Simulation summary

Compound & Case & Functional & Remark & Adsorption energy ΔE_ads of the unreacted species (more negative = more strongly bound) [eV] \\
\hline
(2×1) Si(100) with one fluorine atom chemisorbed on each atom of the surface dimers & etch step (*Si)2(*SiF)SiF + HF(g) → (*Si)2SiF2 + *SiHF (HF breaking the Si-Si dimer bond; doped with P; P in place of a subsurface Si, two bonds from the site), in-plane cell area of 1.18 nm² & r2SCAN+rVV10 & not checked against measurements; a state is metallic, and so sensitive to the k-mesh & -0.42 \\